{"formula": "Mg4TeSe2S", "sg": "P-4m2", "case": "vacancy on the selenium sublattice, in the growth environment that most promotes this defect", "xc": "r2SCAN+rVV10 with HSE06 band edges", "remark": "further charges may be stable", "E_form (EF at midgap) [eV]": 1.58}
{"formula": "Sc4ZrN5", "sg": "Immm", "case": "(011) surface, ending in half a plane of Sc over N, Sc, N and Zr", "xc": "r2SCAN", "work function Φ [eV]": 2.12}
{"formula": "La3GaO6", "sg": "Cmc21", "case": "La vacancy, site 8b at 0.19 0.39 0.04, in the growth that favours it most", "xc": "r2SCAN with HSE06 band edges", "E_form (EF at midgap) [eV]": 1.76}
{"formula": "La2NiO3F2", "sg": "Cccm", "case": "(110) surface, ending in F over Ni, from the bulk band edges", "xc": "HSE06", "ionisation energy [eV]": 5.75}
{"formula": "BeZnSe2", "sg": "Pmc21", "case": "(100) surface, terminated by BeSe over ZnSe, from the bulk band edges", "xc": "HSE06", "E_vac − E_CBM [eV]": 2.85}
{"formula": "In5Bi3S12", "sg": "C2/m", "case": "fluorine substitutional on sulfur, 4i site at (0.19, 0, 0.35), under the growth conditions most favorable for the defect", "xc": "r2SCAN with HSE06 band edges", "formation energy E_f of the defect with charge +1 for a Fermi level at the top of the valence band [eV]": -1.20, "formation energy E_f of the defect with charge 0 for a Fermi level at the top of the valence band [eV]": 0.88}
{"formula": "Ruddlesden-Popper distrontium titanate", "sg": "I4/mmm", "case": "fluorine substitutional on oxygen, on the 4e position, fractional coordinates 0, 0, 0.16", "xc": "HSE06", "trap level Et − Ev (1+/0) [eV]": 3.52, "trap depth Ec − Et (1+/0) [eV]": 0.00}
{"formula": "UFe2Si2", "sg": "I4/mmm", "case": "(001) surface, ending in Si over 2 Fe", "xc": "r2SCAN", "work function Φ [eV]": 4.74}
{"formula": "Ho3PrS6", "sg": "P21/m", "case": "(001) surface, terminated by S over HoS, from the bulk band edges", "xc": "r2SCAN", "remark": "4f levels left out", "ionisation energy [eV]": 5.28}
{"formula": "Y0.75Pr0.25VO3", "sg": "Pnma", "case": "random alloy", "xc": "r2SCAN+U", "average Y–O bond length [Å]": 2.44, "average Pr–O bond length [Å]": 2.51}
{"formula": "FeCaO2Cl", "sg": "C2/m", "case": "(10-1) surface, terminated by Cl over FeO2", "xc": "r2SCAN+U", "unoccupied surface-state depth (Ec − Ess) [eV]": 0.12, "direction-averaged surface stress (tensile positive) [N/m]": 1.5}
{"formula": "Ti2PtBa4O10", "sg": "Cmce", "case": "aluminum substitutional on titanium", "xc": "r2SCAN with HSE06 band edges", "emission FWHM at 300 K for electron capture in charge state 0 [eV]": 0.57}